First-principles data

| compound | functional | concentration coefficient of the stacking fault energy (SFE) [mJ/m² per at.%] | SFE of the pure metal [mJ/m²] | solute misfit volume [Å^3] |
|---|---|---|---|---|
| Zr in Ag | r²SCAN | 0.723 | 18.212 | 4.827 |